Computed values

Crystal	Symmetry	System	Method	Remark	Result
WNi4Al3	I4/mmm	-	DFT (r2SCAN)	-	mean atomic volume 12 Å3/atom
wurtzite copper hydride	-	+1.2% isotropic strain within the (0001) plane	PBEsol+D3	-	calculated lowest direct bandgap 1.442 eV
La4CoBi2	Cmmm	-	DFT (LDA)	-	average DOS within approximately ±0.2 eV of the Fermi level 0.801 states/eV per atom
SnZrSSe3	-	2D form, in-plane uniaxial ε = +2%, ⊥ shortest lattice translation	MACE-MPA-0 (machine-learned potential)	-	strain energy Es 2.302 meV per atom; uniaxial stress (tension positive) 0.849 N/m
GeSi4C4Sn	I-4	-	DFT-PBEsol	-	lowest zone-center optical phonon frequency (negative if imaginary) 171.2 1/cm
Sn2GeSi5	Ima2	-	DFT (r2SCAN)	doubtful: the gap is so narrow that the bands may be inverted	harmonic average of the effective mass of holes over crystal directions 0.152 mₑ
InB4P2As3	Imm2	-	PET-MAD-S 1.6 (machine-learned potential)	-	mean atomic volume 15 Å3/atom
MgHgPb2As4	I-4	-	GAM	-	calculated Eg 0.0 eV